Calculated properties

Calculations on platinum disulfide (No. 164) ((0001) biaxial strain, ε = -0.8%) with LDA yield a calculated band gap of 0.00 eV. In the lab, unstrained PtS2 (P-3m1) shows a band gap of 0.95 eV (layer-type structure).

With PBEsol, we obtain for ZnY (Pm-3m) (on the lattice of MgY) a calculated band gap of 0.00 eV. As measured, unstrained ZnY (Pm-3m) has a band gap of 0 eV (a metal, no gap).

With HSE06@PBE, we obtain for SnZr2SrBa2O9 (No. 156) a calculated band gap of 5.79 eV.

Calculations on Bi2TaNbO8 (Pm) with HSE06@PBE yield a calculated band gap of 3.46 eV.